{"formula": "Ta3NbV2C6", "sg": "P4mm, #99", "xc": "PBEsol", "minimum optical phonon frequency ω_min at the Γ point (imaginary modes negative) [cm^-1]": 92.08}
{"formula": "WV3N4", "sg": "Cmm2, #35", "xc": "PET-OMat-S (machine-learned potential)", "remark": "without LO-TO splitting", "maximum zone-center phonon frequency (no LO-TO splitting) [cm^-1]": 664}
{"formula": "Ga3BN2P2", "sg": "P-4m2, #115", "case": "at the lattice parameters of Al3BN2P2", "xc": "HSE06", "remark": "without LO-TO splitting", "maximum zone-center phonon frequency (no LO-TO splitting) [cm^-1]": 767}
{"formula": "Zn3PI3", "sg": "Pm", "case": "-1.2% uniaxial strain along [100]", "xc": "PET-OMat-S (machine-learned potential)", "strain energy E_s [meV/atom]": 0.749, "uniaxial stress (tension positive) [GPa]": -0.647}